Simulation summary

- Ca4S3Se in P4/mmm, under an applied pressure of 1 GPa: HSE06 cell volume per atom 23.5 Å³/atom
- HgGeS in P3m1, (0001) plane strained biaxially by -2.4%: optB86b-vdW calculated smallest direct gap 1.352 eV
- BeO in P42/mnm, (001) plane strained biaxially by +2.4%: r2SCAN lattice strain perpendicular to the (001) planes -0.975 %
- RbNbO3 in R3m, using the KNbO3 cell parameters: LDA (remark: without LO-TO splitting) highest phonon wavenumber at q = 0 (without LO–TO splitting) 541 cm^-1